{"formula": "C8H18N2Te4", "sg": "C2/m", "case": "P = 2 GPa", "xc": "rev-vdW-DF2", "conduction-band effective mass [m₀]": 1.07}
{"formula": "Co2RhAl", "sg": "P4/mmm", "xc": "GGA-PBEsol", "magnetic moment per atom [μ_B/atom]": 0.85}
{"formula": "MnFeB8", "sg": "P2/m", "xc": "HSE06 hybrid DFT", "atomic volume [Å³ per atom]": 7.1}
{"formula": "V7Ir", "sg": "I4/mmm", "xc": "DFT-LDA", "atomic volume [Å³ per atom]": 12.6}
{"formula": "Ge2PtSe2Te2", "sg": "C2/m", "xc": "TASK", "calculated bandgap [eV]": 0.32}
{"formula": "Cu4Si", "sg": "I4/m", "xc": "HSE12", "calculated bandgap [eV]": 0.00}
{"formula": "ZnNbVO6", "sg": "Cm", "xc": "MACE-MPA-0 (machine-learned potential)", "atomic volume [Å³ per atom]": 12.4}
{"formula": "K4CdCl6", "sg": "R-3c", "xc": "evGW0@r²SCAN", "calculated direct band gap [eV]": 7.331}
{"formula": "HgInGa4Te8", "sg": "P-42m", "xc": "r2SCAN meta-GGA", "density ρ [g/cm3]": 5.801, "mean nearest-neighbour (NN) spacing [angstrom]": 2.702, "unit-cell edge length a [angstrom]": 6.122, "c-axis lattice parameter [angstrom]": 12.33, "average Te-site bond length (3 nearest neighbors) [angstrom]": 2.736}
{"formula": "Hf4SnS9Se", "sg": "P3m1", "case": "P = 6 GPa", "xc": "HSE06+D3", "change in cell volume [%]": -13.38}
{"formula": "Cd2HgS3", "sg": "I4/mmm", "xc": "r²SCAN+rVV10", "density of states within about 0.2 eV of the Fermi energy [states/eV per atom]": 0.164}
{"formula": "HfCr2TiN2", "sg": "Pm", "case": "shear strain of +2.25% between the [100] and [010] directions", "xc": "GGA-PBEsol", "magnetic moment per atom [μ_B/atom]": 0.16}
{"formula": "MgPt4PdSb", "sg": "P4/mmm", "case": "-1.5% biaxial strain in the (001) plane", "xc": "r2SCAN meta-GGA", "(001) out-of-plane strain [%]": 1.880}
{"formula": "Hf2MoSiC4", "sg": "P3m1", "case": "P3m1 chemical order, 30% hetero-pairs", "xc": "r2SCAN meta-GGA", "density of states within about 0.4 eV of the Fermi energy [states/eV per atom]": 0.319, "energy per atom referenced to the P3m1-ordered phase with 40% unlike pairs [meV per atom]": 7.200}
{"formula": "MnCr2GeS6", "sg": "R3", "case": "R3 order with 25% unlike pairs", "xc": "GGA-PBEsol", "atomic volume [Å³ per atom]": 16.1}
{"formula": "TaW7", "sg": "I4/mmm", "xc": "DFT-LDA", "density of states within about 0.2 eV of the Fermi energy [states/eV per atom]": 0.388}
{"formula": "Zr5TaSi4", "sg": "P4/m", "xc": "PET-OMAD-S (machine-learned potential)", "Hill shear modulus [GPa]": 77.51, "Young's modulus (Voigt–Reuss–Hill average) [GPa]": 194.3, "elastic tensor component C11 [GPa]": 245.2, "elastic tensor component C12 [GPa]": 80.17, "elastic tensor component C13 [GPa]": 91.05, "elastic tensor component C33 [GPa]": 177.8}
{"formula": "Cu8Ge", "sg": "I4/mmm", "xc": "SCAN+rVV10", "remark": "doubtful: it includes the strain energy of another functional's geometry", "enthalpy of formation [eV per atom]": -0.02}
{"formula": "Mg3Pt4Ga", "sg": "P4/mmm", "xc": "GGA-PBEsol", "atomic volume [Å³ per atom]": 15.2}
{"formula": "Sn4P5N3", "sg": "R3", "xc": "SCAN", "remark": "doubtful: it includes the strain energy of another functional's geometry", "enthalpy of formation [eV per atom]": 0.19}
{"formula": "In2AlGaTe4", "sg": "Cm", "xc": "PET-OMAD-S (machine-learned potential)", "atomic volume [Å³ per atom]": 29.2}
{"formula": "PbTi4O9", "sg": "C2", "xc": "optB88-vdW", "calculated bandgap [eV]": 2.82}
{"formula": "Pb5HgS3Te3", "sg": "P3m1", "xc": "WC", "remark": "doubtful: the gap is so narrow that the bands may be inverted", "hole effective mass (harmonic mean over directions) [m₀]": 0.325}
{"formula": "Mn2Pd4InSn", "sg": "R-3m", "case": "AFM, alternating (10-10) planes", "xc": "BEEF-vdW", "magnetic moment per atom [μ_B/atom]": 0.00}